Calculated properties

Mg3Y2P4 (P-43m) (on the lattice of Mg3Y2As4) was studied in r²SCAN, where its hole mass (harmonic mean over directions) equals 0.624 m_e. Within revPBE, AlScYN3 (I4mm) is found to have a hole mass (harmonic mean over directions) of 0.401 m_e.